Computed values

We ran r2SCAN on AcNi4B in P6/mmm and found that its average volume per atom is 13.4 Å³ per atom.
When ordered Y₂Ge₁.₅Si₀.₅O₇ in R3̄m is calculated with r2SCAN, the magnetization M is 0.00 μ_B/atom.
When ordered Ga₀.₅Al₀.₅Sb in I4̄2d is calculated with r2SCAN+rVV10, the formation enthalpy is -0.22 eV/atom.
We ran r2SCAN on ZnMo₆S₈ in P1 and found that its average volume per atom is 18.4 Å³ per atom.
When WSe2: monolayer WSe2 with 1 Au, 1 F and 2 W added, and 3 Se removed, structure ad854b is calculated with our DFT code (PBEsol), the ΔE vs. initial structure is 0.73 eV.
When a 7-micrometer layer of the 2H polytype of AlGaN₂ with 1 × 10¹⁶ dopant atoms/cm³ is calculated with PBEsol, the ΔEf relative to the binaries is 7.9 meV per atom.
When HfO2: monoclinic HfO2 with 1 Al and 1 N added, and 1 Hf and 2 O removed, in charge state −2, structure a57ea3 is calculated with r2SCAN, the ΔE vs. initial structure is -0.26 eV.
When GaAs doped to 10^18.1 cm⁻³ with zinc, grown at 750 °C in 10^−2 bar of hydrogen with the anion chemical potential a fraction 0.2 of the way from the anion-poor to the anion-rich limit, and subsequently annealed at 500 °C is calculated with VASP (PBEsol with hybrid band edges), the log10 of the free hole concentration p in cm⁻³ is 18.04, the acceptor ionization energy EA is 0.0223 eV, the log₁₀(compensating charge density/cm⁻³) is 12.9 and the supersaturation of the dopant is -0.516 eV.